First-principles data

Compound, Symmetry, System, Theory, Remark, Formation enthalpy [eV per atom]
GaBNP, #8, -, PET-MAD-S 1.6 (machine-learned potential), -, -0.20
MgSn3O4, Pmm2, -, DFT-PBEsol, doubtful: it includes the strain energy of another functional's geometry, -1.60
Cr7MoN8, #8, -, MACE-MPA-0 (machine-learned potential), -, -0.46
ZnAlPS, #160, -, DFT (LDA), -, -0.77
Pd3Mg3Al2, #25, -, DFT (r2SCAN), doubtful: it includes the strain energy of another functional's geometry, -0.48
Na2CdSn, #194, -, MACE-MPA-0 (machine-learned potential), -, -0.20
ordered PbZr0.5Ti0.5O3, #123, -, DFT-PBEsol, doubtful: it includes the strain energy of another functional's geometry, -2.45
YScInN3, #65, -, DFT-PBEsol, -, -1.22
PdSeS, #29, -, rev-vdW-DF2, -, -0.31
MgFeSe2, #8, -, PET-OMat-S (machine-learned potential), -, -0.58
iron(III) niobate, #65, -, DFT-PBEsol, not the ground state, -2.08
CdMnTi2O6, #146, -, DFT-PBE, -, -2.35
Mn2FePdNi12, #47, -, DFT (LDA), doubtful: it includes the strain energy of another functional's geometry, 0.01
Sr2SbF, #123, -, SevenNet-l3i5 (machine-learned potential), -, -2.08
Cr3Al2B, #213, -, DFT-PBE, -, -0.08
Ta5VN6, P-62m, -, DFT-PBEsol, -, -1.34
ordered Mg0.75Zn0.25Se, #187, -, PW91, -, -1.06
TiBiAl2O6, R3, -, DFT-PBEsol, -, -2.51
ordered ZnS0.25Se0.5Te0.25, #156, -, PET-OMAD-S (machine-learned potential), -, -0.60
ordered SrZr0.5Ti0.5O3, #99, -, DFT-PBEsol, -, -3.29
Cs2CuAlBr6, #123, -, DFT-PBE, -, -1.24
SrNi2Ge2, I4/mmm, -, DFT-PBE, doubtful: it includes the strain energy of another functional's geometry, -0.49
InBNSb, #160, -, PET-MAD-S 1.6 (machine-learned potential), -, 0.01
GeSi5C6, #156, -, DFT-PBEsol, -, -0.16
Co2RhAl3, P4/mmm, -, DFT-PBE, -, -0.75
MoRu3, P-6m2, -, PET-OMat-S (machine-learned potential), -, 0.04
LiAlSn2O6, #25, -, DFT-PBEsol, doubtful: it includes the strain energy of another functional's geometry, -1.79
PdIrGe, P63/mmc, -, DFT-PBEsol, -, -0.12
VMoS5, #107, -, PET-OMat-S (machine-learned potential), -, -0.21
Cr6RuIrN2, #123, -, DFT-PBEsol, doubtful: it includes the strain energy of another functional's geometry, -0.31
Cs2CuBiI6, #123, -, DFT-PBE, -, -0.92
TaReS2Se2, -, sheet, SevenNet-0 (machine-learned potential), -, -0.62